When TeSe in P4/mmm (-1.5% uniaxial strain along [110]) is calculated with PET-OMAD-S (machine-learned potential), the lowest zone-centre optic mode frequency (negative when imaginary) is 93.03 cm^-1. When IrCo<sub>3</sub> in Cmmm (biaxially strained by +3% in the (001) plane) is calculated with SevenNet-l3i5 (machine-learned potential), the atomic volume is 12.2 Å³/atom.